## Sc5RuPd4 in P4/mmm, (110) surface, 6.9 Å film
hybrid DFT (HSE06) results
remark: doubtful: it includes the strain energy of another functional's geometry
E_surf: 1.49 J/m2

## NbVMoSi2 in Cmmm
hybrid DFT (HSE06) results
volume: 14.2 Å³ per atom

## BaO4SiSr in P21/m, monoclinic, neutral vacancy on the Sr sublattice, periodic cell with 28 atoms
hybrid DFT (HSE06) results
computed largest energy gap near the Fermi level: 4.579 eV
computed HOMO-LUMO energy gap ΔE_HL: 0.000 eV
total spin magnetic moment of the cell: 2 μB
largest local magnetic moment (spin contribution): 0.624 μB

## Co2La6Rh(11-20) surface in P-31m, trigonal, 7.0 Å thick film
DFT-PBEsol results
E_surf: 0.94 J/m2

## InN6Sc5 in Pmmm, orthorhombic, neutral vacancy on the Sc sublattice (site 2 of 3), 48-atom simulation cell, with respect to the elemental phases
DFT (LDA) results
remark: doubtful: it includes the strain energy of another functional's geometry
formation energy: 9.97 eV

## wurtzite MgSe in P63mc, hexagonal, Ge-on-Se substitution, site fraction 1/24
WC results
total spin magnetic moment of the cell: 2 μB
largest local magnetic moment (spin contribution): 1.118 μB

## MoS4Ta in Pmma, orthorhombic, nanosheet, 2L
HSE06+D3(BJ) results
computed bandgap energy: 0.00 eV

## Pt2CuAl in P4/mmm, Rh substituting for Pt, 1 in 16
r2SCAN+SOC results
D(E) averaged from about 0.4 eV below to about 0.4 eV above E_F: 0.248 states/eV per atom

## RhTi2W(110) surface in P4/mmm, tetragonal, 8.7 Å thick film
MVS results
workfunction: 4.50 eV

## stibioclaudetite (AsO3Sb)
M08-HX results
computed largest energy gap near the Fermi level: 7.134 eV
computed HOMO-LUMO energy gap ΔE_HL: 7.134 eV

## FeO4Rb2Tl in I-4, tetragonal
DFT (r2SCAN) results
remark: not the ground state
enthalpy of formation: -1.42 eV per atom

## Al6CoCu2Ir in P3m1, trigonal, Ni-on-Cu substitution (next to 8 Al and 3 Co), 12.5% Ni substitution
DFT (LDA) results
D(E) averaged from about 0.4 eV below to about 0.4 eV above E_F: 0.309 states/eV per atom

## Sb6S3Se2Te4 in Cm, sheet, 2 layers
rVV10 results
remark: doubtful
valence band maximum below the vacuum level: 5.11 eV

## Nb3S6Sn in P6322, hexagonal, neutral antisite S on the Sn sublattice, 40-atom simulation cell, with respect to the elemental phases
DFT (r2SCAN) results
formation energy: 2.23 eV

## Ag2Pd5(110) surface in C2/c, monoclinic, 9.0 Å thick film
vdW-DF3-opt1 results
workfunction: 5.03 eV

## Be2Hf(11-20) surface in P6/mmm, hexagonal, 9.4 Å thick film
DFT (LDA) results
workfunction: 4.45 eV